Calculated properties

pristine Ru(0001), HfCl4 adsorbed on a full inhibitor layer of benzenethiol (bound by PhSH → C6H5* + S* + ½ H2; 1.9 per nm²), 1.57 nm² supercell by r2SCAN+rVV10 (remark: the inhibitors move aside, over an unknown barrier) → d(Hf_mol···C_inh), shortest 2.50 Å, d(Hf_ads–Ru_surf), shortest 2.67 Å, height of the precursor Hf atom above the topmost heavy atom of the undisturbed layer 0.0 Å, net QTAIM (Bader) charge of the adsorbed species -0.31 e
pristine W(110), HfCl4 adsorbed on a full inhibitor layer of pyrrole (bound by pyrrole → C4H4N* + ½ H2; 4.7 per nm²), less one molecule per cell,, 1.48 nm² supercell by r2SCAN+rVV10 → d(Hf_mol···C_inh), shortest 2.26 Å, d(Cl_ads–W_surf), shortest 2.73 Å, height of the precursor Hf atom above the topmost heavy atom of the undisturbed layer -0.4 Å, net QTAIM (Bader) charge of the adsorbed species -0.26 e